First-principles data

Q: What does optB88-vdW give for RuCoNi2Si8 (I4/mmm)?
A: The density of states within about 0.4 eV of the Fermi level is 0.313 states/eV per atom.

Q: What does HSE06 hybrid DFT give for the neutral chromium vacancy in NbWCrN3 (Cm) (supercell size: 24 atoms, reference: pure elements) (remark: doubtful: it includes the strain energy of another functional's geometry)?
A: The defect formation energy is 1.25 eV.